Q: What does optB88-vdW//rev-vdW-DF2 give for Hf(NH)Cl3* + H* -> Hf(NH)Cl2* + HCl* on Hf/N-terminated HfN (100) (remark: the same calculation in rev-vdW-DF2 missed its lab check; freeing the products takes more than this barrier; the path's real top is probably higher; only an estimate, as no saddle converged; a reactant or product has no intact minimum)?
A: The activation barrier from the separately adsorbed reactants is 3.25 eV.

Task: estimate the r²SCAN with a full core hole result for an O atom (neighbours Zn at 1.93 Å (which has 4 O), Zn at 1.99 Å (4 O), Zn at 2.04 Å (4 O), Zn at 2.07 Å (5 O)) in a-In-Zn-O (cation ratio In:Zn = 1:5) (defect-free quenched configuration #2, spectral broadening 1 eV, measured ZnO peak used as the energy calibration standard) (remark: such values missed their lab check; a learned potential made the glass).
Answer: onset of the O K-edge absorption (where the cross-section reaches 0.25 Mb) 531.80 eV, centroid of the O K-edge absorption (over 528 to 548 eV) 538.54 eV, peak energy of the O K-edge absorption (1st of 4 peaks) 534.6 eV, peak energy of the O K-edge absorption (2nd of 4 peaks) 536.5 eV, peak energy of the O K-edge absorption (3rd of 4 peaks) 540.8 eV and peak energy of the O K-edge absorption (4th of 4 peaks) 545.5 eV

Q: What does PBE0-D3(BJ)/SMD//B3LYP-D4 give for the aqueous cleavage of the Si-Si bond of SiF3-SiH2CH3 (a cluster model of carbon-doped silicon) by F⁻ (3 additional explicit water molecules, 1 M etchant, associative mechanism) (remark: this method missed its lab check)?
A: The Gibbs energy of the first intermediate relative to the separated reactants (adduct, 25 °C) is -10.8 kJ/mol, the Gibbs energy of the second transition state relative to the separated reactants (Si-O forms, 25 °C) is 17.9 kJ/mol, the Gibbs energy of the second intermediate relative to the separated reactants (adduct, 25 °C) is 14.1 kJ/mol, the Gibbs energy of the third transition state relative to the separated reactants (Si-Si breaks and H transfer, 25 °C) is 87.2 kJ/mol and the Gibbs energy of the product complex relative to the separated reactants (25 °C) is -110.0 kJ/mol.

Q: What does HSE06 on r²SCAN geometries give for an O atom (bonded to 3 Ga; 2.56 Å from the defect) at an O vacancy holding one H (charge +1; as H on metal; the missing O was bonded to 2 Ga and 1 Zn; nearest metals Zn at 1.6 Å, Ga at 1.7 Å, Ga at 3.1 Å, Ga at 3.1 Å and Ga at 3.3 Å) in amorphous mixed oxide of indium, gallium and zinc in the atomic proportions 1:4:1 (remark: such values missed their lab check; a learned potential made the glass)?
A: The quadrupole coupling C_Q of ¹⁷O is 5.66 MHz.

Q: What does HSE06 give for a selenium–boron defect pair (Se_Si–B_Si) in Si (silicon) (charge 0, spin 1/2, about Cs symmetry, nucleus: Si with 3 Si at 2.34 to 2.35 Å and 1 Se at 2.51 Å, 4.02 Å from the atom with the most spin) (remark: probably depends on the cell's size; the isotropic part lacks core polarization)?
A: The isotropic ²⁹Si hyperfine coupling a is -18.1 MHz and the axial ²⁹Si hyperfine coupling b (A∥ = a + 2b) is -9.89 MHz.

Task: estimate the r²SCAN+rVV10 result for the ligand transfer O* + COF2 → O-COF* + F*, which hands F to a top Al atom (originally bonded to 3 O) on bare amorphous Al2O3 (1.11 nm² cell) (remark: one patch of a glass that a learned potential made; the saddle covers only a later part of the step).
Answer: F-Al distance at the transition state (a bond that the reaction forms) 2.12 Å, C-O distance at the transition state (a bond that the reaction forms) 1.38 Å, C-F distance at the transition state (a bond that the reaction breaks) 1.55 Å and lower bound on the transition state's imaginary frequency 151 cm-1

Task: estimate the HSE06 result for V_Al near the Al2O3/Al0.25Ga0.75N(0001) interface (4.1 Å into Al0.25Ga0.75N from interface 2, N-polarity (000-1) face of Al0.25Ga0.75N touching Al2O3, 4 bonds to N) (remark: one site in one model; this method missed its lab check).
Answer: effective correlation energy U (charge -1) 0.50 eV and effective correlation energy U (charge -2) 0.42 eV

Q: What does optB88-vdW//rev-vdW-DF2 give for adsorbed Al(CH3)ClI on the Al/Cu-terminated (001) facet of the η2 phase of CuAl (lattice parameters a > c > b) (remark: the same calculation in rev-vdW-DF2 missed its lab check on binding energies)?
A: The harmonic free energy of adsorption at 10 Pa (200 °C) is -0.83 eV, the harmonic free energy of adsorption at 10 Pa (300 °C) is -0.55 eV and the harmonic free energy of adsorption at 10 Pa (400 °C) is -0.28 eV.

Task: estimate the LC-ωPBE-D3(BJ)/SMD//B3LYP-D4 result for F⁻-induced Sc–N bond scission in the ScN model cluster ScF2(H2O)-NHSc(OH)2(H2O) in water (explicit solvation by 3 further H2O, 1 mol dm⁻³ etchant, mechanism in which the metal first coordinates the new ligand) (remark: this method missed its lab check; includes the metal's uptake of water; the metal may hold too few waters; forms with a further bridge, which can be much lower, were left out).
Answer: Gibbs energy of the reactant complex relative to the separated reactants (25 °C) -55.1 kJ/mol, Gibbs energy of the first transition state relative to the separated reactants (Sc-F forms, 25 °C) -16.7 kJ/mol, Gibbs energy of the intermediate relative to the separated reactants (with the bond whole and a new group other than water on the metal, 25 °C) -77.6 kJ/mol, Gibbs energy of the second transition state relative to the separated reactants (Sc-N breaks and H transfer, 25 °C) -27.2 kJ/mol and Gibbs energy of the product complex relative to the separated reactants (25 °C) -143.4 kJ/mol

Q: What does r²SCAN give for an O atom (bonded to 3 In; to 3 In and 1 Zn without the defect; 3.37 Å from the defect) at an O vacancy with one H 3.6 Å away (charge -1; as H on metal; the missing O was bonded to 1 In, 2 Ga and 1 Zn; the metals nearest to the vacant site are Ga at 1.3 Å, In at 1.7 Å, Zn at 2.7 Å, Ga at 3.1 Å and Zn at 3.3 Å) in amorphous mixed oxide of indium, gallium and zinc in the atomic proportions 2:1:3 (remark: such values missed their lab check; a learned potential made the glass; metals trap two of the electrons, and in HSE06 such forms are almost never as stable as charge +1)?
A: The quadrupole coupling C_Q of ¹⁷O is 3.33 MHz and the field-gradient asymmetry η is 0.11.

Task: estimate the LDA result for the polar Pca2₁ phase of HfO2 with 6.25 cat.% Y and 3.12 cat.% Mo (zero stress, one Hf29Y2MoO64 special quasirandom structure (SQS)).
Answer: mean static permittivity (at fixed strain) 22.3, static permittivity along the long axis a (at fixed strain) 19.8, static permittivity along b (at fixed strain) 24.8 and static permittivity along the polar axis c (at fixed strain) 22.2

Q: What does PBE0-D3(BJ)//ωB97X-D3(BJ) give for TaF5 + HBr → TaBrF4 + HF (gas-phase protonolysis) (remark: the same calculation in ωB97M-V missed its lab check on activation energies; the saddle lies below the separated products)?
A: The activation enthalpy at 298 K (from separated reactants, singlet path) is 15.5 kJ/mol.